Calculated properties

When InAu<sub>7</sub>Ge<sub>2</sub> [I4/mmm] is calculated with DFT-r2SCAN (remark: without LO-TO splitting), the maximum zone-center phonon frequency (no LO-TO splitting) is 166 cm-1.
We ran PET-OMAD-S (machine-learned potential) on MgZr<sub>3</sub> [Pmmn] and found that its Hill-averaged shear modulus G<sub>H</sub> is 35.78 GPa, its E<sub>Hill</sub> is 93.43 GPa, its VRH Poisson's ratio is 0.306, its polycrystalline longitudinal sound velocity is 4.747 km s⁻¹, its S-wave velocity of the polycrystalline material is 2.511 km s⁻¹ and its θ<sub>D</sub> from elastic constants is 299.1 K.